DFT results

compound, space group, system, functional, remark, isotropic ¹¹B hyperfine coupling constant [MHz], ¹¹B anisotropic hyperfine constant b (A∥ = a + 2b) [MHz]
h-BN, P63/mmc, "boron–boron complex (B_{N}–B_{N}), at the measured lattice, charge -1, spin 1/2, about Cs symmetry, nucleus: B with 2 N at 1.47 to 1.51 Å and 1 B at 1.69 Å, 1.69 Å from the atom with the most spin, mean of 2 alike", r2SCAN on HSE06 geometries, in a test radical the isotropic part was over 25% off the all-electron value, 31.9, 8.80